Computed values

1. C3 Ta2 Ti1 in P$\bar{3}$m1, Si$_\text{C}$ defect (site 4 of 4), 1 of 24 replaced: PBEsol energy of substitution 3.84 eV
2. Ag1 Mg3 Pt12 in P4/mmm, In$_\text{Mg}$ defect (site 1 of 2), 1 of 6 replaced: r2SCAN energy of substitution 0.84 eV
3. C40 niobium digermanide, Ti$_\text{Nb}$ defect, 1 of 9 replaced: AM05 (remark: doubtful: it includes the strain energy of another functional's geometry) energy of substitution -0.36 eV
4. Sc3NiGa2Al3 in P31m, Cu substituting for Ga, 1 in 6: BLYP (remark: doubtful: it includes the strain energy of another functional's geometry) energy of substitution 0.41 eV